DFT results

anatase TiO<sub>2</sub> (I4<sub>1</sub>/amd, No. 141); GFN1-xTB (tight binding); S-wave velocity of the polycrystalline material 3.079 km/s; Debye temperature (elastic) 475.8 K [experiment: TiO2 (rutile, P42/mnm): transverse speed of sound 5.04 km/s, Debye temperature 752 K (350 to 700 K, calorimetric, average from high-temperature heat capacity, heat capacity Debye fit)]